With HSE06 hybrid DFT, we obtain for Ga substituting for Sn (site 3 of 3) in Pb5Sn3S4Se4 (Pmm2) (1 in 6) a calculated gap between filled and empty levels of 0.000 eV.
With B3LYP, we obtain for stannite SnCdCu2Te4 a calculated gap between filled and empty levels of 0.832 eV.
Calculations on the point defect Zr(Hf) in PdHfSi (Pnma) (1 out of 16) with DFT (PBEsol) yield a calculated gap between filled and empty levels of 0.000 eV.
With DFT-LDA, we obtain for ZnHgCd2Te4 (Pmm2) a calculated gap between filled and empty levels of 0.121 eV and a calculated widest gap near the Fermi level of 0.381 eV.
With HSE06 hybrid DFT, we obtain for the point defect W(Bi) in Bi4Si3O12 (I-43d) (1 out of 8) a calculated gap between filled and empty levels of 2.843 eV and a net spin moment of the cell of 3 μB.
With r2SCAN meta-GGA, we obtain for a neutral As vacancy (site 2 of 2) in In3PAs2 (P21) (24-atom cell) (remark: doubtful: the moment doesn't fit the electron count, so bands are partly filled on this k-mesh) a calculated gap between filled and empty levels of 0.000 eV.
Calculations on the point defect Cl(N) in spinel Ge3N4 (with 12.5% chlorine) with DFT (PBEsol) yield a calculated gap between filled and empty levels of 0.000 eV.
With r2SCAN meta-GGA, we obtain for the point defect Pb(V) in V2CaO5 (P21/m) (1 out of 8) a calculated gap between filled and empty levels of 0.428 eV.